Computed values

With r²SCAN+rVV10//rev-vdW-DF2, we obtain for ethylcyclopentadienyl on the Rh(100) surface (cell cross-section 1.82 nm^2) (remark: not checked against measurements) a mean formation energy per adsorbate (0.6 per nm², against CH4(g) and H2(g)) of 4.67 eV, a mean formation energy per adsorbate (1.1 per nm², against CH4(g) and H2(g)) of 4.70 eV, a mean formation energy per adsorbate (1.7 per nm², against CH4(g) and H2(g)) of 4.74 eV, a mean formation energy per adsorbate (2.2 per nm², against CH4(g) and H2(g)) of 4.76 eV and a mean formation energy per adsorbate (2.8 per nm², against CH4(g) and H2(g)) of 4.87 eV.
With r²SCAN+rVV10//rev-vdW-DF2, we obtain for an adlayer of C$_{2}$H$_{5}$ on Al-terminated D023-ZrAl$_{3}$(110) (cell cross-section 1.47 nm^2) (remark: not checked against measurements) a mean formation energy per adsorbate (0.7 per nm², against CH4(g) and H2(g)) of 1.09 eV, a mean formation energy per adsorbate (2.0 per nm², against CH4(g) and H2(g)) of 1.05 eV, a mean formation energy per adsorbate (4.1 per nm², against CH4(g) and H2(g)) of 1.13 eV, a mean formation energy per adsorbate (4.8 per nm², against CH4(g) and H2(g)) of 1.14 eV, a mean formation energy per adsorbate (5.4 per nm², against CH4(g) and H2(g)) of 1.21 eV and a mean formation energy per adsorbate (6.1 per nm², against CH4(g) and H2(g)) of 1.26 eV.
Calculations on a NH$_{2}$ adlayer on the Al/Cu-terminated (101) surface of θ-CuAl$_{2}$ (cell cross-section 1.41 nm^2) with rev-vdW-DF2 (remark: not checked against measurements) yield a mean formation energy per adsorbate (0.7 per nm², against NH3(g) and H2(g)) of -0.94 eV and a mean formation energy per adsorbate (7.1 per nm², against NH3(g) and H2(g)) of -0.76 eV.
With optB88-vdW//rev-vdW-DF2, we obtain for atomic Si adlayer on Ir(100) (cell cross-section 1.19 nm^2) (remark: at best metastable in rev-vdW-DF2) a mean formation energy per adsorbate (13.4 per nm², against SiH4(g) and H2(g)) of -1.16 eV.
With optB88-vdW//rev-vdW-DF2, we obtain for the acac-covered Al-terminated Ni$_{2}$Al$_{3}$(10$\bar{1}$1) surface (1.21 nm² cell, acac: acetylacetonate) (remark: not checked against measurements; the surface itself rearranges; a forced packing, past saturation) a mean formation energy per adsorbate (5.0 per nm², against CH4(g), H2O(g) and H2(g)) of 3.94 eV.
Calculations on an adlayer of NH on Al/Cu-terminated η2-CuAl(001) (axes b < c < a) (1.23 nm² cell) with optB88-vdW//rev-vdW-DF2 (remark: not checked against measurements) yield a mean formation energy per adsorbate (0.8 per nm², against NH3(g) and H2(g)) of -0.41 eV.
With r²SCAN+rVV10//rev-vdW-DF2, we obtain for an overlayer of NH$_{2}$ on Al-terminated NiAl(100) (cell cross-section 1.0 nm^2) (remark: not checked against measurements; the surface itself rearranges; at best metastable in rev-vdW-DF2) a mean formation energy per adsorbate (13.1 per nm², against NH3(g) and H2(g)) of -0.97 eV.
Calculations on a Me-amd overlayer on the mixed Co/Si-terminated (110) face of CoSi$_{2}$ (1.62 nm² cell, Me-amd: N,N'-dimethylacetamidinate) with optB88-vdW//rev-vdW-DF2 (remark: not checked against measurements) yield a mean formation energy per adsorbate (0.6 per nm², against CH4(g), NH3(g) and H2(g)) of 2.58 eV, a mean formation energy per adsorbate (1.2 per nm², against CH4(g), NH3(g) and H2(g)) of 2.65 eV, a mean formation energy per adsorbate (1.9 per nm², against CH4(g), NH3(g) and H2(g)) of 2.69 eV, a mean formation energy per adsorbate (2.5 per nm², against CH4(g), NH3(g) and H2(g)) of 2.71 eV, a mean formation energy per adsorbate (3.1 per nm², against CH4(g), NH3(g) and H2(g)) of 2.90 eV and a mean formation energy per adsorbate (3.7 per nm², against CH4(g), NH3(g) and H2(g)) of 3.22 eV.
With optB88-vdW//rev-vdW-DF2, we obtain for an adlayer of atomic Ni on Ni/Si-terminated NiSi(010) (axes b < a < c) (cell cross-section 1.16 nm^2) (remark: not checked against measurements; the surface itself rearranges) a mean formation energy per adsorbate (3.5 per nm², against Ni(s)) of -0.44 eV and a mean formation energy per adsorbate (6.9 per nm², against Ni(s)) of -0.34 eV.
With rev-vdW-DF2, we obtain for an adlayer of Cp on Si-terminated Mo5Si3(110) (1.68 nm² cell) (remark: not checked against measurements) a mean formation energy per adsorbate (0.6 per nm², against CH4(g) and H2(g)) of 5.18 eV, a mean formation energy per adsorbate (1.2 per nm², against CH4(g) and H2(g)) of 5.17 eV, a mean formation energy per adsorbate (1.8 per nm², against CH4(g) and H2(g)) of 5.18 eV, a mean formation energy per adsorbate (2.4 per nm², against CH4(g) and H2(g)) of 5.22 eV, a mean formation energy per adsorbate (3.0 per nm², against CH4(g) and H2(g)) of 5.33 eV and a mean formation energy per adsorbate (3.6 per nm², against CH4(g) and H2(g)) of 5.39 eV.
With RPBE//rev-vdW-DF2, we obtain for CH$_{3}$CH(CH$_{2}$)CH$_{3}$ adlayer on the Al/Ru-terminated RuAl(110) surface (cell cross-section 1.01 nm^2) (remark: not checked against measurements; a forced packing, past saturation) a mean formation energy per adsorbate (5.9 per nm², against CH4(g) and H2(g)) of 4.80 eV, a mean formation energy per adsorbate (6.9 per nm², against CH4(g) and H2(g)) of 5.83 eV and a mean formation energy per adsorbate (7.9 per nm², against CH4(g) and H2(g)) of 7.08 eV.
With RPBE//rev-vdW-DF2, we obtain for an adlayer of SiCl on Si/Ti-terminated Ti5Si3(0001) (1.44 nm² cell) (remark: not checked against measurements; the program warned about an electronic state) a mean formation energy per adsorbate (0.7 per nm², against SiH4(g), HCl(g) and H2(g)) of -1.07 eV, a mean formation energy per adsorbate (2.1 per nm², against SiH4(g), HCl(g) and H2(g)) of -1.09 eV and a mean formation energy per adsorbate (11.1 per nm², against SiH4(g), HCl(g) and H2(g)) of -0.38 eV.